Calculated properties

Within DFT (PBEsol), Zr substituting for Y in YPdZn4 (F-43m) (1 in 4) is found to have a substitution energy of 0.7 eV. Zn_Ni in cubic AuNiBi (F-43m, no. 216) (1 in 8) was studied in SevenNet-l3i5 (machine-learned potential), where its substitution energy equals -0.2 eV. Mo_Fe (next to 4 Fe, 3 Ni and 5 Pt) in triclinic Fe5Pt4Ni4 (P-1, no. 2) (1 in 10) was studied in DFT (PBEsol) (remark: doubtful), where its substitution energy equals 0.0 eV. As_S (site 1 of 2) in rhombohedral KIrS2 (R3m, no. 160) (1 in 14) was studied in r²SCAN+D3(BJ), where its substitution energy equals 1.7 eV. Au_Ru (next to 7 Al, 6 Ru and 1 Ta) in monoclinic TaRu6Al5 (C2/m, no. 12) (1 in 18) was studied in SevenNet-0 (machine-learned potential), where its substitution energy equals 0.4 eV. Cr_W (site 3 of 3) in monoclinic Ta6W5Al (C2/m, no. 12) (1 in 10) was studied in r2SCAN meta-GGA, where its substitution energy equals 0.6 eV. Within HSE06 hybrid DFT, W_V (site 1 of 2) in tetragonal CaZrV2O8 (I-4m2, no. 119) (1 in 6) (remark: doubtful: it includes the strain energy of another functional's geometry) is found to have a substitution energy of 3.1 eV. Within HSE06 hybrid DFT, Ag_Ru in hexagonal Mg2RuGa (P63/mmc, no. 194) (1 in 8) (remark: doubtful) is found to have a substitution energy of 0.3 eV.